Computed values

compound & symmetry & system & theory & electron affinity [eV] \\
\hline
magnesium zinc selenide MgZnSe$_{2}$ & #115 & (1 0 0) facet, outermost layer MgSe, subsurface ZnSe, from the bulk band edges & HSE & 3.41 \\
Cd2TeSe & P-4m2 & (001) surface, ending in half a plane of Cd over Te, from the bulk band edges & HSE & 4.23 \\